DFT results

crystal & symmetry & case & functional & remark & result \\
\hline
Mg-doped layered hexagonal ZnO (50% of cation sites, layers held flat) & - & on a wurtzite-phase (0001) template at +2% epitaxial strain, single quasirandom Zn$_{24}$Mg$_{24}$O$_{48}$ supercell & r²SCAN & not checked against measurements & energy relative to the wurtzite film 74.8 meV per formula unit \\
clean Mo(110) & - & reaction C5H13O2Si* + H2O → C5H14O2Si + OH* at a full inhibitor layer of trimethoxy(propyl)silane (bound by Si(nPr)(OMe)3 → SiC5H13O2* + CH2O* + ½ H2; 2.0 per nm²), 1.54 nm² of surface per supercell & RPBE//r²SCAN+rVV10 & r2SCAN+rVV10 missed its lab check on layers' densities and losses; the saddle may be that of another motion & activation barrier from the adsorbed state 0.39 eV; TS energy relative to separated reactants 0.80 eV; largest barrier from a minimum on the path itself 1.59 eV \\
the coincidence interface of Ir(111) with N-terminated wurtzite AlN(000-1) & - & matched at 4:3 surface cells, rotated by 30°, AlN strained by 1% and 1% & r²SCAN+rVV10 & the same calculation in r2SCAN missed its lab check; an idealized interface & work of adhesion of the interface 3.57 J m⁻²; W$_{sep}$ (each side retains its interfacial atoms) 4.76 J m⁻² \\
amorphous indium gallium zinc oxide with an atomic ratio of In:Ga:Zn = 2:1:1 & - & Ga atom (neighbours O at 1.83, 1.87 and 1.89 Å; H at 1.60 Å; nearest metal Ga at 3.14 Å; 1.6 Å from the defect) at interstitial H (charge -1; as H on metal; nearest metals Ga at 1.6 Å, In at 2.1 Å, Ga at 2.9 Å, Ga at 3.3 Å and Ga at 3.7 Å) & HSE06 ΔSCF on r²SCAN geometries & not checked against measurements; a learned potential made the glass; usually not the lowest form at this charge; includes a lasting rearrangement of the glass; without the cell's charged background, about 0.2 eV higher per unit of positive charge & XPS chemical shift ΔE$_b$ of the Ga 2p level relative to its mean in the defect-free film -0.35 eV \\
a rearranged form of bare monoclinic HfO2(001), after replacing 5.7 O per nm² by 2 F each & - & 1.05 nm² cell & RPBE//r²SCAN+rVV10 & - & shift of the vacuum level from the unmodified surface, relative to the potential deep in the slab 0.68 eV \\
the first transition state in the aqueous cleavage of the In-N bond of In(OH)F(H2O)-NHIn(OH)2(H2O) (a cluster model of InN) by HF & - & 3 further explicit waters, etchant at 1 mol/L, a path on which the metal first binds the new group; at this point: In-F forms and In-O breaks & B3LYP-D4/C-PCM & - & length of the In–N bond to the leaving group 2.175 Å; magnitude of the imaginary vibrational frequency 116 cm^-1; incipient In–F bond length 2.603 Å; bond angle between the attacking and departing groups 85 deg \\
TaC & No. 225 & interstitial aluminum diffusion & optB86b-vdW on r²SCAN geometries & not checked against measurements & E$_m$ (3D) 2.44 eV; formation energy of the highest transition state for Al migration, referenced to bulk Al 10.45 eV \\
Cu3Al & Pmmn & Al vacancy, with the a axis shorter than b & RPBE + defect scattering theory & not checked against measurements & Δρ$_0$,avg/c in the dilute limit 6.55 μΩ cm per at.% \\
surface reaction BH$_2$OC(CH$_3$)(CHC(CH$_3$)(O))_ads → acac_ads + BH$_2$_ads on Ni(111) & - & acac: acetylacetonate & RPBE//rev-vdW-DF2 & - & transition-state level on the energy profile, with the gas-phase reactant as zero 1.51 eV \\
P_ad on free-standing ML 2H-MoSe$_2$ & - & - & HSE & - & ground-state charge for electron chemical potential at midgap 0.00 e; highest stable charge state 1 e; lowest accessible stable charge state q -1 e \\
an isolated pair of neutral K and Fe atoms & - & lowest electronic state found, head-on collision, by centre-of-mass energy & scalar-relativistic CCSD(T) & not checked against measurements & apsis of the collision at 1000 eV 0.4918 Å; apsis of the collision at 3000 eV 0.3289 Å \\
gas-phase ion-pair formation e⁻ + MoO(acac)2 → Mo(acac)2⁺ + O⁻ + e⁻ & - & acac: acetylacetonato & ωB97M-V//ωB97X-D3(BJ) & not checked against measurements & thermochemical threshold at 0 K 10.55 eV \\